First-principles data

## amorphous HfO₂ with 6.7×10¹⁴ OH/cm², reaction Hf(NMe2)4 → HfC8H24N4(H)* (in which the surface's O-H bond parts, with what it took from the surface in brackets; Hf(NMe2)4 = tetrakis(dimethylamido)hafnium) at a full inhibitor layer of 1-octanethiol (bound by OctSH + OH* → C8H17S* + H2O; 4.2 per nm²), less one molecule per cell,, 1.19 nm² cell, gas at 10 Pa
transition-state theory on rev-vdW-DF2//r2SCAN+rVV10 results
remark: not checked against measurements; from a constrained structure, not a true saddle; one patch of a glass that a learned potential made; the top may be a constrained point on the way into the layer; with estimated vibrations
activation energy for reaction out of the adsorbed state from the Arrhenius equation at 250 °C: 0.87 eV
log k (base 10, k in s⁻¹) for the surface reaction from the adsorbed state at 250 °C: 1.5
log10(k_−1/s⁻¹) for the reverse step at 250 °C: 2.0
log10 of the site-normalised forward rate (s⁻¹) at 250 °C, reverse step neglected: -7.9

## methylated amorphous SiO2 (a model of SiOCH), with 2.8 Si-CH3 and 1.4 OH per nm², carrying the product of O-H* + Mo(PhEt)2 → O-Mo(PhEt)(PhEt·H)*, reaction Mo(PhEt)(PhEt·H)* + H2 → MoH(PhEt)* + PhEt·H2, 1.45 nm² cell, gas at 10 Pa
transition-state theory on HSE06-D3(BJ)//r2SCAN+rVV10 results
remark: not checked against measurements; a lower path may exist; one patch of a glass that a learned potential made; the precursor's own reaction is doubtful; the slab may have a lower form
activation energy for reaction out of the adsorbed state from the Arrhenius equation at 250 °C: 0.93 eV
log k (base 10, k in s⁻¹) for the surface reaction from the adsorbed state at 250 °C: 1.4
log10(k_−1/s⁻¹) for the reverse step at 250 °C: 10.3
log10 of the reaction probability per impingement at T = 250 °C: -11.5

## bare Ru(0001) surface, reaction Ru(tmm)(CO)3 → C7H5O3Ru* + H* (by C-H scission; Ru(tmm)(CO)3 = tricarbonyl(trimethylenemethane)ruthenium) at a full inhibitor layer of imidazole (bound by imidazole → C3H3N2* + ½ H2; 4.4 per nm²), 1.57 nm² cell, gas at 10 Pa
transition-state theory on r2SCAN+rVV10 results
remark: not checked against measurements; from a constrained structure, not a true saddle; the inhibitors move aside, over an unknown barrier; the top may be a constrained point on the way into the layer; with estimated vibrations
activation energy for reaction out of the adsorbed state from the Arrhenius equation at 250 °C: 1.10 eV
log10 of the pre-exponential factor for the reaction from the adsorbed state in s⁻¹ at 250 °C: 12.5
log k (base 10, k in s⁻¹) for the surface reaction from the adsorbed state at 250 °C: 1.8
log10(k_−1/s⁻¹) for the reverse step at 250 °C: 5.3
log10 of the reaction probability per impingement at T = 250 °C: -10.7

## bare (100) face of TiN, reaction Ru(tmm)(CO)3 → Ru(tmm)(CO)2* + CO* (Ru(tmm)(CO)3 = tricarbonyl(trimethylenemethane)ruthenium) at a full inhibitor layer of benzaldehyde (bound by benzaldehyde → benzaldehyde*; 2.2 per nm²), less one molecule per cell,, 1.78 nm² cell, gas at 10 Pa
transition-state theory on optB88-vdW//r2SCAN+rVV10 results
remark: not checked against measurements; a higher saddle may lie on the way; from a constrained structure, not a true saddle; with estimated vibrations
activation energy for reaction out of the adsorbed state from the Arrhenius equation at 250 °C: 0.83 eV
log k (base 10, k in s⁻¹) for the surface reaction from the adsorbed state at 250 °C: 5.0
log10(k_−1/s⁻¹) for the reverse step at 250 °C: 6.0
log10 of the site-normalised forward rate (s⁻¹) at 250 °C, reverse step neglected: 0.1

## bare W(110) surface, reaction HfCp(NMe2)3 → C11H22HfN3* + H* (by C-H scission; HfCp(NMe2)3 = (cyclopentadienyl)tris(dimethylamido)hafnium) at a full inhibitor layer of butanethiol (bound by BuSH → C4H9S* + ½ H2; 6.1 per nm²), 1.48 nm² cell, gas at 10 Pa
transition-state theory on r2SCAN+rVV10 results
remark: not checked against measurements; from a constrained structure, not a true saddle; with estimated vibrations
activation energy for reaction out of the adsorbed state from the Arrhenius equation at 250 °C: 8.58 eV
log10 of the pre-exponential factor for the reaction from the adsorbed state in s⁻¹ at 250 °C: 8.2
log k (base 10, k in s⁻¹) for the surface reaction from the adsorbed state at 250 °C: -74.4
log10 of the reaction probability per impingement at T = 250 °C: -89.5